Computed values

At the MACE-MPA-0 (machine-learned potential) level, a neutral Ti-on-In antisite defect in Mg-Ti-Pd-In compound MgTiPdIn in P4mm (32-site supercell, all Δμ = 0 relative to the elemental phases) shows a formation energy of 0.10 eV.

At the HSE level, a Pd atom occupying a Cd lattice site in cadmium silicon phosphide chalcopyrite (on 1 of 10 sublattice sites) shows a substitution energy of 0.47 eV.

At the EV93 level, the (100) surface of SrO2 in Cmcm (7.7 Å film) shows an ionization energy of 3.54 eV.

According to HSE, a Ni atom occupying an Ag lattice site in sodium silver sulfide (NaAg3S2) in Fd-3m (on 1 of 12 sublattice sites) has a computed widest gap near the Fermi level of 1.731 eV, a computed gap between filled and empty levels of 1.731 eV, a net spin moment of the cell of 1 μB and a largest spin moment on one atom of 0.975 μB.

According to LDA, the (0 1 0) surface plane of gallium aluminum arsenide (Ga4AlAs5) in Cm (d_slab = 8.1 Å) has a computed smallest direct gap of 1.296 eV. In experiments on Al0.2Ga0.8As (alloy, F-43m), the band gap is 1.76 eV (film, low temperature, -400 mV bias, photocurrent onset).

According to GAM, a neutral S vacancy (site 3 of 4) in Hf2ZrTaS8 in P2/m (24-atom cell, from the pure elements) (remark: doubtful: it includes the strain energy of another functional's geometry) has a formation energy of 3.38 eV.

At the r²SCAN level, a neutral Ag monovacancy in Ca-Ag-Cu compound CaAg2Cu9 in C2/m (36-site supercell, all Δμ = 0 relative to the elemental phases) shows a formation energy of 1.40 eV.

According to PET-OMat-S (machine-learned potential), the (0 0 1) surface plane of lanthanum palladium germanide (LaPd4Ge2) in P4_2/mnm (d_slab = 3.9 Å) has a surface energy of 1.15 J/m2.

According to HSE06+D3(BJ), InAsS3 in Pnma has a computed widest gap near the Fermi level of 1.658 eV and a computed gap between filled and empty levels of 1.658 eV.

At the r²SCAN level, a Fe atom occupying a Pd lattice site in Ti-Pd-Ni compound TiPdNi4 in F-43m (on 1 of 4 sublattice sites) shows a density of states within about 0.4 eV of the Fermi level of 0.882 states/eV per atom, a spin polarisation near the Fermi level of -38.42 %, a net spin moment of the cell of 7.837 μB and a largest spin moment on one atom of 3.419 μB.

At the r²SCAN level, indium gallium aluminum phosphide (In3GaAl2P6) in Pm shows a lattice constant a of 5.679 Å, a lattice constant b of 4.010 Å and a lattice constant c of 12.06 Å.

At the r²SCAN+rVV10 level, the (1 1 0) surface plane of magnesium ruthenium cobalt germanide (MgRuCoGe) in F-43m (d_slab = 18.8 Å) shows a surface energy of 1.99 J/m2.

According to r²SCAN, a N atom occupying a C lattice site in Ti2CO in I4_1/amd (on 1 of 8 sublattice sites) has a substitution energy of -1.38 eV.

At the GGA-PBEsol level, SnGa6Cu3Ca3Si2 in C2 shows a computed band gap of 0.00 eV.

At the BEEF-vdW level, a Sn atom occupying a Ru lattice site in barium zirconium ruthenium oxide (Ba3ZrRu2O9) in P6_3/mmc (on 1 of 4 sublattice sites) (remark: doubtful: it includes the strain energy of another functional's geometry) shows a substitution energy of -1.25 eV.

According to r²SCAN, a neutral Co interstitial in CaRuCoSi2 in I-4m2 (25-atom cell) has a largest shift of a host atom of 0.347 Å.

At the r²SCAN level, the Ti-W compound Ti5W in Cmmm shows a density of states within about 0.4 eV of the Fermi level of 1.321 states/eV per atom.

According to GGA-PBEsol, a Ni atom occupying an Ir lattice site (8-fold site) in Hf-Ir-Cu compound Hf4Ir3Cu in I4/mmm (on 1 of 12 sublattice sites) has a substitution energy of 1.10 eV.

At the r²SCAN+SOC level, a C atom occupying a N lattice site (next to 2 Hf and 4 Nb) in hafnium niobium nitride (HfNb4N5) in I4/m (on 1 of 20 sublattice sites) shows a density of states within about 0.4 eV of the Fermi level of 0.307 states/eV per atom.

According to HSE, the (1 0 0) surface plane of gallium aluminum phosphide (Ga3Al2P5) in Imm2 (d_slab = 7.7 Å) has a computed smallest direct gap of 2.057 eV.

At the r²SCAN level, a (100) film of Mg6AuGa (about 7 Å thick ({110} on the underlying tetragonal axes), with Cd for the outermost Mg) shows a work function of 4.17 eV.

At the HSE level, the (110) surface of NiCu4 in I4/m (11.9 Å film) shows a computed band gap of 0.00 eV. Measurements on bulk Cu0.8Ni0.2 (alloy) find a band gap of 0 eV (metallic, no gap).

At the r²SCAN level, the (1 1 0) surface plane of Ca-Au-Ga compound Ca2AuGa in Fm-3m (d_slab = 7.6 Å) (remark: doubtful) shows a density of states within about 0.2 eV of the Fermi level of 0.720 states/eV per atom.

At the vdW-DF-C09 level, the (1 1 0) surface plane of Ca-Zr-Zn compound CaZr4Zn5 in P4/mmm (d_slab = 4.7 Å) shows a work function of 3.12 eV.